DFT results

compound  symmetry  method  bulk modulus B_0 [GPa]
cubic Zn3Ga6Al4Ge3P16  P-43n  r²SCAN+rVV10  89
rhombohedral GdPaO4  R-3m  r2SCAN meta-GGA  199
KAg3Au2  P6/mmm  r2SCAN meta-GGA  68
monoclinic BaY2Zr6N9  C2/m  r2SCAN meta-GGA  206
rhombohedral BaAgAl4Si2  R-3m  r2SCAN meta-GGA  69
monoclinic In2WO4  C2  r²SCAN+rVV10  21
cubic K5Ba3Bi4Hf4O24  P-43m  DFT-LDA  156
NdCoGa  Pnma  r2SCAN meta-GGA  71